Formula & Symmetry & Case & Method & Result & lab value \\
\hline
eulytite-type Bi$_{4}$Ge$_{3}$O$_{12}$ & - & substitutional Si impurity at the Ge site, 1 in every 6 substituted & DFT-HSE06 & theoretical widest gap near the Fermi level 4.993 eV; theoretical gap between filled and empty levels 4.993 eV & undoped Bi4Ge3O12 (eulytite, I-43d): band gap 4.1 eV (298 K, approximate value) \\
In$_{2}$Ga$_{2}$S$_{3}$Se$_{3}$ & C2 & neutral Se vacancy (site 1 of 2), 30-atom supercell & DFT-HSE06 & theoretical widest gap near the Fermi level 0.260 eV & - \\